Computed values

Within r2SCAN, Ag2 Hf3 in I4/mmm, #139 is found to have an imaginary part of the dielectric constant due to interband transitions at 3 eV of 14 and an imaginary part of the dielectric constant due to interband transitions at 5 eV of 7.0.
Within r2SCAN, Al2 Au4 Mg3 in C2/m, #12 is found to have an imaginary part of the dielectric constant due to interband transitions at 3 eV of 7.7 and an imaginary part of the dielectric constant due to interband transitions at 5 eV of 2.9.
Bi1 Sn4 in P21/c, #14 was studied in r2SCAN+rVV10, where its imaginary part of the dielectric constant due to interband transitions at 0.5 eV equals 244, its imaginary part of the dielectric constant due to interband transitions at 0.75 eV equals 144, its imaginary part of the dielectric constant due to interband transitions at 1 eV equals 83, its imaginary part of the dielectric constant due to interband transitions at 1.25 eV equals 50, its imaginary part of the dielectric constant due to interband transitions at 1.5 eV equals 33 and its imaginary part of the dielectric constant due to interband transitions at 2 eV equals 19.
Within r2SCAN, La1 Pd10 Sr1 in Pmmm, #47 is found to have an imaginary part of the dielectric constant due to interband transitions at 0.5 eV of 41, an imaginary part of the dielectric constant due to interband transitions at 0.75 eV of 32, an imaginary part of the dielectric constant due to interband transitions at 1 eV of 34, an imaginary part of the dielectric constant due to interband transitions at 1.25 eV of 38, an imaginary part of the dielectric constant due to interband transitions at 1.5 eV of 29 and an imaginary part of the dielectric constant due to interband transitions at 2 eV of 21.
Ag1 Pt15 Zn4 in P4/mmm, #123 was studied in r2SCAN, where its imaginary part of the dielectric constant due to interband transitions at 3 eV equals 12 and its imaginary part of the dielectric constant due to interband transitions at 5 eV equals 4.7.
Co1 La3 Mg1 in Pm-3m, #221 was studied in r2SCAN, where its imaginary part of the dielectric constant due to interband transitions at 0.5 eV equals 82, its imaginary part of the dielectric constant due to interband transitions at 0.75 eV equals 34, its imaginary part of the dielectric constant due to interband transitions at 1 eV equals 26, its imaginary part of the dielectric constant due to interband transitions at 1.25 eV equals 24, its imaginary part of the dielectric constant due to interband transitions at 1.5 eV equals 17 and its imaginary part of the dielectric constant due to interband transitions at 2 eV equals 15.
Ge2 In3 Ru1 Sc3 in P-62m, #189 was studied in r2SCAN, where its imaginary part of the dielectric constant due to interband transitions at 0.5 eV equals 8.4, its imaginary part of the dielectric constant due to interband transitions at 0.75 eV equals 15, its imaginary part of the dielectric constant due to interband transitions at 1 eV equals 26, its imaginary part of the dielectric constant due to interband transitions at 1.25 eV equals 20, its imaginary part of the dielectric constant due to interband transitions at 1.5 eV equals 19 and its imaginary part of the dielectric constant due to interband transitions at 2 eV equals 19.
Within r2SCAN, Ag2 La4 Ru1 in C2/m, #12 is found to have an imaginary part of the dielectric constant due to interband transitions at 0.5 eV of 76, an imaginary part of the dielectric constant due to interband transitions at 0.75 eV of 42, an imaginary part of the dielectric constant due to interband transitions at 1 eV of 32, an imaginary part of the dielectric constant due to interband transitions at 1.25 eV of 26, an imaginary part of the dielectric constant due to interband transitions at 1.5 eV of 25 and an imaginary part of the dielectric constant due to interband transitions at 2 eV of 16.
Within r2SCAN, LaAcSn6 in P4/mmm is found to have an imaginary part of the dielectric constant due to interband transitions at 3 eV of 11 and an imaginary part of the dielectric constant due to interband transitions at 5 eV of 6.0.
Within r2SCAN, Bi1 Ga2 La8 in C2/m, #12 is found to have an imaginary part of the dielectric constant due to interband transitions at 0.5 eV of 79, an imaginary part of the dielectric constant due to interband transitions at 0.75 eV of 58, an imaginary part of the dielectric constant due to interband transitions at 1 eV of 45, an imaginary part of the dielectric constant due to interband transitions at 1.25 eV of 39, an imaginary part of the dielectric constant due to interband transitions at 1.5 eV of 34 and an imaginary part of the dielectric constant due to interband transitions at 2 eV of 23.
Within r2SCAN, Ca1 In1 in Pm-3m, #221 is found to have an imaginary part of the dielectric constant due to interband transitions at 0.5 eV of 1.6, an imaginary part of the dielectric constant due to interband transitions at 0.75 eV of 8.9, an imaginary part of the dielectric constant due to interband transitions at 1 eV of 12, an imaginary part of the dielectric constant due to interband transitions at 1.25 eV of 16, an imaginary part of the dielectric constant due to interband transitions at 1.5 eV of 20 and an imaginary part of the dielectric constant due to interband transitions at 2 eV of 10.
Within r2SCAN, Ca1 Ga1 In5 in P4/mmm, #123 is found to have an imaginary part of the dielectric constant due to interband transitions at 3 eV of 11 and an imaginary part of the dielectric constant due to interband transitions at 5 eV of 2.6.
Cu2 Ge1 La1 P1 in P4/nmm, #129 was studied in r2SCAN, where its imaginary part of the dielectric constant due to interband transitions at 0.5 eV equals 27, its imaginary part of the dielectric constant due to interband transitions at 0.75 eV equals 20, its imaginary part of the dielectric constant due to interband transitions at 1 eV equals 21, its imaginary part of the dielectric constant due to interband transitions at 1.25 eV equals 18, its imaginary part of the dielectric constant due to interband transitions at 1.5 eV equals 18 and its imaginary part of the dielectric constant due to interband transitions at 2 eV equals 17.
Ba1 Ge2 Rh1 Ru1 in I-4m2, #119 was studied in r2SCAN, where its imaginary part of the dielectric constant due to interband transitions at 0.5 eV equals 9.8, its imaginary part of the dielectric constant due to interband transitions at 0.75 eV equals 9.9, its imaginary part of the dielectric constant due to interband transitions at 1 eV equals 13, its imaginary part of the dielectric constant due to interband transitions at 1.25 eV equals 19, its imaginary part of the dielectric constant due to interband transitions at 1.5 eV equals 21 and its imaginary part of the dielectric constant due to interband transitions at 2 eV equals 14.
Within r2SCAN, Ga1 Si7 Ti4 in I-4m2, #119 is found to have an imaginary part of the dielectric constant due to interband transitions at 0.5 eV of 33, an imaginary part of the dielectric constant due to interband transitions at 0.75 eV of 36, an imaginary part of the dielectric constant due to interband transitions at 1 eV of 36, an imaginary part of the dielectric constant due to interband transitions at 1.25 eV of 31, an imaginary part of the dielectric constant due to interband transitions at 1.5 eV of 23 and an imaginary part of the dielectric constant due to interband transitions at 2 eV of 27.
Au5 Ge1 Sr2 in I4mm, #107 was studied in r2SCAN, where its imaginary part of the dielectric constant due to interband transitions at 3 eV equals 6.4 and its imaginary part of the dielectric constant due to interband transitions at 5 eV equals 4.3.